Simulation summary

With ωB97M(2) with measured sublimation enthalpies and rev-vdW-DF2's formation energy of the solid, we obtain for the reaction Ni(CH$_2$CHCH$_2$)$_2$(g) + 6 SiH$_2$Cl$_2$(g) → NiSi$_2$(s) + 4 SiHCl$_3$(g) + 2 CH$_3$CHCH$_2$(g) + 3 H$_2$(g), per Ni(CH$_2$CHCH$_2$)$_2$ consumed (remark: the same calculation in ωB97M-V missed its lab check) a Δ$_r$H(298 K) of -2.08 eV.